Calculated properties

crystal, space group, system, method, remark, result
PbZn4S2Te3, No. 8, -, r2SCAN, -, volume per atom 27.2 Å³ per atom
Te2O3F2, No. 2, uniaxially strained by +1.2% along [100], LDA, -, calculated bandgap energy 3.33 eV
InNbS3, No. 11, -0.5% isotropic strain within the (100) plane, r2SCAN+D3(BJ), -, DOS within ~0.2 eV of E_F 0.199 states/eV per atom; strain-induced change in total energy 0.488 meV/atom; avg. in-plane stress (+ = tension) -0.668 GPa
InCuO, No. 67, -, MACE-MPA-0 (machine-learned potential), -, E_f -0.54 eV atom⁻¹
BaAgSeF, No. 129, -, LDA, -, volume per atom 20.8 Å³ per atom
Ta2TiSi2C5, No. 156, "ordering with P3m1 symmetry, 10% of pairs unlike", r2SCAN, -, volume per atom 12.4 Å³ per atom
AgMnF3, No. 221, at the lattice parameters of AgZnF3, MGGAC, -, calculated bandgap energy 0.00 eV
HfCdMg2, P4/mmm, on the lattice of TiCdMg2, BEEF-vdW, -, DOS within ~0.2 eV of E_F 0.742 states/eV per atom; mean carrier speed at the Fermi energy 4.140 10⁵ m/s; Voigt–Reuss–Hill shear modulus 29.11 GPa; E_Hill 78.01 GPa; elastic stiffness coefficient c11 93.98 GPa; elastic stiffness coefficient c12 85.08 GPa
TaPd2Cu, No. 139, -, r2SCAN, -, elastic stiffness coefficient c13 173.4 GPa; elastic stiffness coefficient c33 328.9 GPa; elastic stiffness coefficient c44 101.7 GPa; ν_VRH 0.345
TaSn3S2Se6, No. 10, -, rev-vdW-DF2, -, lattice parameter along the a axis 6.033 Å; cell length b 3.711 Å; c lattice constant 13.41 Å; crystal density 5.944 g/cm³; mean NN distance 2.620 Å; angle β between the conventional lattice vectors a and c 90.03 deg
V4C2SnPb, No. 187, -, r2SCAN, -, Voigt–Reuss–Hill shear modulus 74.21 GPa; E_Hill 189.9 GPa; elastic stiffness coefficient c11 254.7 GPa; elastic stiffness coefficient c12 113.8 GPa; elastic stiffness coefficient c13 79.71 GPa; elastic stiffness coefficient c33 241.6 GPa
UPt2Si2, I4/mmm, -, PBEsol, -, magnetic moment per atom 0.00 μB per atom
AgCuIn2, P-6m2, -, BEEF-vdW, -, volume per atom 20.8 Å³ per atom
C2N2, Pbca, -, HSEsol, -, calculated bandgap energy 6.22 eV
Zn2Pb4I11Br, Pm, -, r2SCAN+rVV10, -, reciprocal of the direction-averaged inverse hole effective mass 1.335 m_e
Ba2ScBiZr2O9, Cmmm, -, r2SCAN, doubtful, reciprocal of the direction-averaged inverse hole effective mass 1.724 m_e